Simulation summary

Q: What does MS2 give for the (101) surface of γ-tin(II) fluoride (film thickness 8.6 Å) (remark: doubtful: it includes the strain energy of another functional's geometry)?
A: The surface energy is 0.12 J m⁻².

Q: What does DFT-PBE give for the (110) surface of rock salt thallium(I) iodide (film thickness 12.6 Å)?
A: The surface energy is 0.13 J m⁻².

Q: What does DFT-PBEsol give for the (010) surface of Li2MnO2F [Cc] (4.4 Å film)?
A: The surface energy is 1.25 J m⁻².

Task: estimate the DFT (LDA) result for the (11-20) surface of wurtzite mercuric selenide (film thickness 4.3 Å) (remark: doubtful: it includes the strain energy of another functional's geometry).
Answer: surface energy 0.23 J m⁻²

Q: What does DFT-PBE give for the (010) surface of monoclinic NiPdGe2 [No. 11] (film thickness 3.6 Å)?
A: The surface energy is 0.98 J m⁻².

Q: What does DFT-PBEsol give for the (010) surface of orthorhombic ZrPbS3 [No. 62] (film thickness 3.7 Å) (remark: doubtful: it includes the strain energy of another functional's geometry)?
A: The surface energy is 0.45 J m⁻².

Q: What does DFT-PBE give for the (11-20) surface of hexagonal ScLa3Ge3 [No. 187] (film thickness 7.0 Å)?
A: The surface energy is 0.99 J m⁻².

Task: estimate the revPBE result for the (101) surface of t-hafnia (film thickness 11.7 Å) (remark: doubtful: it includes the strain energy of another functional's geometry).
Answer: surface energy 0.75 J m⁻²

Task: estimate the DFT (LDA) result for the (010) surface of HfTiSi4 [Amm2] (5.4 Å film) (remark: doubtful: it includes the strain energy of another functional's geometry).
Answer: surface energy 2.45 J m⁻²

Task: estimate the DFT-PBEsol result for the (001) surface of paratellurite (tellurium dioxide) (film thickness 9.3 Å).
Answer: surface energy 0.63 J m⁻²

Task: estimate the PET-MAD-S 1.6 (machine-learned potential) result for the (11-20) surface of rhombohedral ordered In0.4Ga0.4Al0.2As [No. 160] (film thickness 8.4 Å).
Answer: surface energy 0.61 J m⁻²

Task: estimate the DFT (LDA) result for the (110) surface of tetragonal ordered Zr0.5Ti0.5N [No. 123] (film thickness 8.8 Å).
Answer: surface energy 1.66 J m⁻²

Task: estimate the PET-MAD-S 1.6 (machine-learned potential) result for the (0001) surface of rhombohedral Mo2P2O [No. 166] (film thickness 12.4 Å).
Answer: surface energy 0.94 J m⁻²

Task: estimate the PET-MAD-S 1.6 (machine-learned potential) result for the (010) surface of orthorhombic CGeSi4 [No. 44] (film thickness 5.4 Å).
Answer: surface energy 1.33 J m⁻²

Q: What does PET-OMAD-S+D3(BJ) (machine-learned potential) give for the (11-20) surface of rhombohedral ordered AlP0.6As0.4 [No. 160] (film thickness 7.9 Å)?
A: The surface energy is 1.17 J m⁻².

Task: estimate the PET-OMAD-S (machine-learned potential) result for the (100) surface of orthorhombic VScB2 [No. 31] (film thickness 4.6 Å).
Answer: surface energy 2.71 J m⁻²

Task: estimate the WC result for the (110) surface of β-HgS [F-43m] (10.4 Å film) (remark: doubtful: it includes the strain energy of another functional's geometry).
Answer: surface energy 0.36 J m⁻²

Task: estimate the DFT-PBEsol result for the (110) surface of TaNb3 [Fm-3m] (7.0 Å film) (remark: doubtful: it includes the strain energy of another functional's geometry).
Answer: surface energy 2.43 J m⁻²

Task: estimate the DFT (LDA) result for the (010) surface of orthorhombic GaIn2Sb3 [No. 44] (film thickness 6.8 Å) (remark: doubtful: it includes the strain energy of another functional's geometry).
Answer: surface energy 0.58 J m⁻²

Task: estimate the PET-OMat-S (machine-learned potential) result for the (10-10) surface of vanadium aluminum carbide MAX phase [No. 194] (film thickness 5.0 Å).
Answer: surface energy 2.78 J m⁻²

Task: estimate the DFT-PBEsol result for the (110) surface of tetragonal TeSe [No. 123] (film thickness 11.5 Å).
Answer: surface energy 0.25 J m⁻²

Q: What does DFT-r2SCAN give for the (101) surface of tetragonal platinum monosulfide (PtS) [No. 131] (film thickness 18.1 Å)?
A: The surface energy is 0.92 J m⁻².

Q: What does PET-OMat-S (machine-learned potential) give for the (11-20) surface of rhombohedral NiCoMoSi3 [No. 160] (film thickness 3.8 Å)?
A: The surface energy is 1.57 J m⁻².

Task: estimate the PET-OMat-S (machine-learned potential) result for the (110) surface of cubic sodium iodide (NaI) [No. 225] (film thickness 9.1 Å).
Answer: surface energy 0.17 J m⁻²

Q: What does EAM (force field) give for the (0001) surface of hcp gold [No. 194] (film thickness 12.2 Å)?
A: The surface energy is 0.78 J m⁻².
Experimentally, Au (Fm-3m) has a mean surface energy of 1.41 J/m² (at melting point, in vacuum, zero creep).

Q: What does DFT-PBE give for the (110) surface of Li2MgCd [Fm-3m] (7.1 Å film)?
A: The surface energy is 0.66 J m⁻².

Q: What does DFT-PBE give for the (100) surface of Cd3SSe2 [Imm2] (6.5 Å film)?
A: The surface energy is 0.31 J m⁻².

Task: estimate the DFT-PBEsol result for the (0001) surface of β-silicon nitride (film thickness 7.3 Å).
Answer: surface energy 2.92 J m⁻²
In the lab, Si3N4 (phase not stated) shows a mean surface energy of 1.8 J/m² (powder, clean, not oxidised).

Task: estimate the DFT-PBEsol result for the (110) surface of L10 PtFe [P4/mmm] (3.8 Å film).
Answer: surface energy 2.46 J m⁻²

Task: estimate the r2SCAN+D4 result for the (110) surface of cubic LaAg2Mg [No. 225] (film thickness 10.1 Å) (remark: doubtful: it includes the strain energy of another functional's geometry).
Answer: surface energy 0.88 J m⁻²

Task: estimate the DFT-PBE result for the (110) surface of chalcopyrite copper aluminum sulfide (film thickness 5.7 Å).
Answer: surface energy 0.46 J m⁻²

Task: estimate the DFT-PBEsol result for the (100) surface of tetragonal Co2CeSi2 [No. 139] (film thickness 3.9 Å).
Answer: surface energy 1.94 J m⁻²